DFT results

crystal  space group  case  theory  remark  result  measured
L12-ordered CoPd$_{3}$  -  at p = 4 GPa  r²SCAN  -  density of states within about 0.2 eV of the Fermi energy 1.401 states/eV per atom; mean Fermi speed 2.715 10⁵ m/s; spin polarization around the Fermi energy -77.70 %; largest local magnetic moment (spin contribution) 2.212 μB  CoPd3 (phase not stated) at ambient pressure: ordered moment = 2 μB (for Co, neutron diffraction)
Ni$_{2}$SeTe  -  two-dimensional structure  AM05  -  density of states within about 0.2 eV of the Fermi energy 0.919 states/eV per atom  -
CMo$_{3}$NTa  Cm, monoclinic  +0.75% (001) biaxial strain  r²SCAN  -  density of states within about 0.2 eV of the Fermi energy 0.534 states/eV per atom; strain-induced change in total energy 1.925 meV/atom; average of the two in-plane principal stresses (tension taken as positive) 3.154 GPa  -
Cl$_{2}$CuO$_{2}$Pb$_{2}$  I4/mmm, tetragonal  in the unit cell of Ca$_{2}$CuO$_{2}$Cl$_{2}$  GGA-PBE  -  density of states within about 0.2 eV of the Fermi energy 0.132 states/eV per atom  -
BaHfO$_{6}$Ti$_{2}$  R32, rhombohedral  -  r²SCAN  -  density of states within about 0.2 eV of the Fermi energy 0.299 states/eV per atom; spin polarization around the Fermi energy 85.93 %; largest local magnetic moment (spin contribution) 0.605 μB  -
SnTe$_{3}$Zr  R3m, rhombohedral  -  r²SCAN  -  density of states within about 0.2 eV of the Fermi energy 0.170 states/eV per atom  -
NiAs-type molybdenum mononitride  P6$_{3}$/mmc, hexagonal  -  DFT-LDA  -  density of states within about 0.2 eV of the Fermi energy 0.465 states/eV per atom; mean Fermi speed 6.978 10⁵ m/s  -
ZrTi2N3  Immm  -3% biaxial strain in the (001) plane, other dimensions held  r2SCAN+rVV10  -  density of states within about 0.2 eV of the Fermi energy 0.385 states/eV per atom  -
SiW  Cmmm, orthorhombic  -  DFT-LDA  -  density of states within about 0.2 eV of the Fermi energy 0.571 states/eV per atom; mean Fermi speed 8.221 10⁵ m/s  -
gray tin (tin)  -  -  PBEsol+SOC  -  density of states within about 0.2 eV of the Fermi energy 0.072 states/eV per atom  -
hexagonal gallium telluride  -  -  DFT-LDA  doubtful  density of states within about 0.2 eV of the Fermi energy 0.024 states/eV per atom  -
CCrNbSi  R3m, rhombohedral  -  WC  -  density of states within about 0.2 eV of the Fermi energy 0.946 states/eV per atom; mean Fermi speed 2.579 10⁵ m/s; spin polarization around the Fermi energy -7.24 %; largest local magnetic moment (spin contribution) 0.199 μB  -